MoSeTe (P-3m1), sheet, 2 layers; DFT-LDA; mean electron mass: 0.54 electron masses
ordered Hf0.75Zr0.25Se2, sheet; GGA-PBE; lattice constant a: 7.559 Å; mean distance to the nearest neighbour: 2.689 Å; height between the outermost atoms: 3.155 Å; mean distance from Hf to its 6 nearest neighbours: 2.689 Å
ZrSn2SeS5, sheet; WC (remark: doubtful: it includes the strain energy of another functional's geometry); energy of formation: -0.76 eV per atom
Bi2AlGaO6 (R3); r²SCAN+rVV10; calculated band gap: 3.45 eV
Au2SnS3 (Cc), neutral S vacancy (site 1 of 3), 36-atom cell, from the pure elements; r²SCAN; defect formation energy: 1.31 eV
ferroelectric LN, neutral niobium-site vacancy, 40-atom cell; GGA-PBE; net spin moment of the cell: 5 μB; largest spin moment on one atom: 0.822 μB
AuBr2IRb (P-1), neutral gold-on-iodine antisite, 30-atom cell; HSE06@PBE; calculated gap between filled and empty levels: 1.074 eV
InGaAl2O6 (R3); GGA-PBE; mean electron mass: 0.30 electron masses
ThAg2 (P6/mmm); DFT-LDA; calculated band gap: 0.00 eV
Ir-Co-Cu-Al compound IrCoCu2Al4 (Cmm2); DFT-LDA; density of states within about 0.4 eV of the Fermi level: 0.110 states/eV per atom
ordered AlP0.75As0.25 (R3m), selenium-for-phosphorus substitution (site 2 of 3), 1 in 12; GGA-PBE; substitution energy: 0.60 eV
AlB2-type yttrium disilicide(11-20) slab, 4.1 Å film; GGA-PBEsol; surface energy: 1.08 J/m²